Al3Hf (I4/mmm), isolated [001] nanowire with a diameter of 0.77 nm, made, D0₂₂ structure, 24 atoms per repeat, Al18Hf6, 300 K, current along the wire axis by RPBE on rescaled r2SCAN geometries (remark: not checked against measurements; partly reconstructed from the ideal cut; functionals differ widely on its moments; its moments gain little, and may vanish with more k-points; very sensitive to the Fermi level) → Sharvin conductance 2.50 G₀, G_ballistic/A 0.410 ×10¹⁵ S/m², specific ballistic conductance (G/A) divided by its bulk value 0.886, bulk-normalized conductivity (CRTA, same τ as bulk) 0.335
gold dialuminide (Fm-3m), isolated [110] nanowire with a diameter of 0.47 nm, made, longitudinal transport at 300 K, one 4-atom Al3Au unit per period by RPBE on rescaled r2SCAN geometries (remark: not checked against measurements; partly reconstructed from the ideal cut) → Sharvin conductance 2.96 G₀, G_ballistic/A 1.31 ×10¹⁵ S/m², specific ballistic conductance (G/A) divided by its bulk value 1.88, bulk-normalized conductivity (CRTA, same τ as bulk) 1.62
Al2Sc (Fd-3m), isolated [110] nanowire with a diameter of 0.62 nm, made, longitudinal transport at 300 K, one 9-atom Al6Sc3 unit per period by PBEsol on rescaled r2SCAN geometries (remark: not checked against measurements; functionals differ widely on its moments) → Sharvin conductance 2.06 G₀, G_ballistic/A 0.530 ×10¹⁵ S/m², specific ballistic conductance (G/A) divided by its bulk value 0.973, bulk-normalized conductivity (CRTA, same τ as bulk) 0.690, max(G_up, G_down)/G_total in the ballistic limit 50 %
tantalum(IV) carbide (Fm-3m), isolated [111] nanowire with a diameter of 0.61 nm, made, longitudinal transport at 300 K, one 20-atom Ta10C10 unit per period by r²SCAN (remark: not checked against measurements; magnetic here, unlike the bulk, perhaps spuriously) → Sharvin conductance 0.983 G₀, G_ballistic/A 0.264 ×10¹⁵ S/m², specific ballistic conductance (G/A) divided by its bulk value 0.233, bulk-normalized conductivity (CRTA, same τ as bulk) 0.0608, majority-spin fraction of the ballistic conductance 100 %